First-principles data

Formula	Symmetry	Case	Theory	Remark	Net spin moment of the cell [μB]	Largest spin moment on one atom [μB]
Y₄AsO₄Cl	P2/m	N_O (site 1 of 2), N doping level: 25%	DFT (LDA)	doubtful	0.187	0.087
ordered La₂Hf₀.₅Zr₁.₅O₇	R3̄m	F_O (next to 2 Zr), sublattice concentration 1/28	DFT-PBE	-	1	0.082
Ga₅Al₂PAs₆	Cm	Sn_Al (site 2 of 2), sublattice concentration 1/6	r²SCAN+rVV10	doubtful	0.375	0.052
Mg₆S₂Se₃Te	P3m1	Br_Se (site 1 of 3), sublattice concentration 1/12	DFT-PBEsol	doubtful: the moment doesn't fit the electron count, so bands are partly filled on this k-mesh	0.555	0.010